Computed values

With SevenNet-0 (machine-learned potential), we obtain for Hf2BSe [P63/mmc] a formation energy from the elements of -1.12 eV/atom.

With r²SCAN, we obtain for Ca2AgSb [Fm-3m, cubic] a volume of 26.8 A^3/atom.

With r²SCAN, we obtain for Ga5PAsSb3 [R3m] a mass per unit volume of 5.264 g/cm^3, an average nearest-neighbor distance of 2.506 Å, a length of lattice vector a of 4.182 Å, a cell length c of 51.23 Å and a mean Ga-site bond distance (CN = 4) of 2.563 Å.

With GGA-PBEsol, we obtain for Cr6AlSi [P4/mmm, tetragonal] (remark: doubtful) a DOS near EF (about ±0.2 eV) of 0.733 states/eV per atom, a spin polarization near the Fermi level of -12.55 %, a shear modulus (VRH average) of 106.8 GPa, an isotropic Young's modulus in the Voigt–Reuss–Hill (VRH) scheme of 267.7 GPa, an elastic tensor component C11 of 314.4 GPa and an elastic tensor component C12 of 81.09 GPa.

Calculations on CdZn3S3Se [P3m1, trigonal] with GGA-PBEsol (remark: without LO-TO splitting) yield an ω_max(Γ) of 336 cm⁻¹.

Calculations on D03 Cu3Al (+1.5% strain along [111], no Poisson relaxation) with EAM (force field) yield an E_strain of 2.260 meV per atom and an axial stress under uniaxial loading (tensile positive) of 3.706 GPa.

Calculations on GaAl4Sb5 [I-4, tetragonal] with HSE yield a calculated band gap Eg of 1.68 eV. As measured, Al0.8Ga0.2Sb (alloy, F-43m) has a band gap of 1.49 eV (300 K, cast ingot, p-type 8.6e17 to 2.8e18 cm-3, optical).

With DFT-LDA, we obtain for K2MgZnSTe2 [Cm, monoclinic] an average electron effective mass of 0.20 m_e.

With HSE, we obtain for SnCd4Se2Te3 [R3m, rhombohedral] a DOS near EF (about ±0.2 eV) of 0.117 states/eV per atom.

Calculations on Al2AsSb [P-4m2, tetragonal] (-1.5% strain along [110], no Poisson relaxation) with HSE yield a calculated band gap Eg of 1.32 eV.

With QSGW, we obtain for ZnAl2ZrN4 [Pm] a calculated minimum direct energy gap of 4.504 eV.

Calculations on SrRuO3 [I4/mcm, tetragonal] ((110) in-plane biaxial strain of -1%) with WC yield a magnetization M of 0.29 Bohr magnetons per atom. Measurements on unstrained SrRuO3 (orthorhombic perovskite, Pnma) find a saturation moment per atom of 0.28 μB.

With PET-OMAD-S (machine-learned potential), we obtain for CrB-type VB (-2.4% uniaxial strain parallel to [010]) (remark: without LO-TO splitting) an ω_max(Γ) of 783 cm⁻¹.

Calculations on SrCaPb2TeS3 [Pm, monoclinic] with MS-B86bl yield a calculated minimum direct energy gap of 1.852 eV.

With SCAN+rVV10, we obtain for H2HgNCl [Pmma, orthorhombic] (-1% uniaxial strain parallel to [010]) a calculated band gap Eg of 2.78 eV.

Calculations on LuSbO4 [P2/c, monoclinic] (same cell size and shape as LuBiO4) with MACE-MPA-0 (machine-learned potential) (remark: doubtful: this method may have relaxed the cell to another structure than the given one) yield a lowest Γ-point phonon frequency excluding acoustic modes (imaginary reported as negative) of 77.37 cm⁻¹.